MnLiPO4 (space group Cmcm), Al at the Mn position, substituted fraction x = 1/4 / DFT (PBEsol) (remark: not the ground state) / substitution energy: -1.22 eV
TiZrHf2N4 (space group P3m1), C at the N position (next to 6 Hf), substituted fraction x = 1/16 / TM (remark: doubtful: it includes the strain energy of another functional's geometry) / substitution energy: 1.93 eV
TaO (space group Pm-3m), Mo substituting for Ta, 1 in 12 / r2SCAN meta-GGA / substitution energy: 1.14 eV
Zn2Au2Ba3P4 (space group P-3m1), Hg at the Zn position, substituted fraction x = 1/8 / r2SCAN meta-GGA / substitution energy: 0.68 eV
Nb4BSi (space group P4/mcc), vanadium at the Nb position, substituted fraction x = 1/16 / r2SCAN+SOC (remark: doubtful: the cells may differ in a second way, such as a distortion that only some of them made, so their differences needn't come from the stated change) / substitution energy: 0.30 eV
GaTi4GeN2 (space group P-6m2), Pb at the Ga position, substituted fraction x = 1/4 / HSE06 hybrid DFT (remark: doubtful) / substitution energy: 1.43 eV
Al2Cu3NiHf2 (space group P3m1), W at the Hf position (14-fold site), substituted fraction x = 1/8 / optB88-vdW (remark: doubtful: it includes the strain energy of another functional's geometry) / substitution energy: 2.22 eV
Mo3Al8 (space group C2/m), W substituting for Mo (11-fold site), 1 in 9 / SevenNet-0 (machine-learned potential) (remark: doubtful: it relaxed to a cell whose proportions differ from the given one's by over 8%) / substitution energy: 0.49 eV
IrRu4 (space group R-3m), Pt at the Ir position, substituted fraction x = 1/7 / DFT (PBEsol) / substitution energy: 0.12 eV
Ta3Sn (space group Pm-3n), Ir substituting for Sn, 1 in 8 / r2SCAN+D3(BJ)-ATM+SOC / substitution energy: -1.21 eV
PtV2Si2 (space group P4/mbm), Mo at the vanadium position, substituted fraction x = 1/12 / r2SCAN meta-GGA (remark: doubtful: it includes the strain energy of another functional's geometry) / substitution energy: 0.61 eV
Rh6YSi4 (space group P-6m2), Fe at the Rh position (4-fold site), substituted fraction x = 1/18 / HSE06 hybrid DFT / substitution energy: 2.93 eV
Rh2Lu Laves phase, Ni at the Rh position, substituted fraction x = 1/16 / r2SCAN+rVV10 / substitution energy: 0.36 eV
VTi2O6 (space group C222), Cr at the vanadium position, substituted fraction x = 1/4 / HSE06 hybrid DFT / substitution energy: 2.29 eV
Zr2HfS4Se2 (space group P3m1), vanadium at the Hf position, substituted fraction x = 1/4 / PET-OMat-S+D3(BJ) (machine-learned potential) / substitution energy: 2.75 eV
Sn3Pb3S4Se2 (space group P-1), Au at the Sn position (next to 3 S and 3 Se), substituted fraction x = 1/9 / HSE06 hybrid DFT (remark: doubtful: it includes the strain energy of another functional's geometry) / substitution energy: 1.07 eV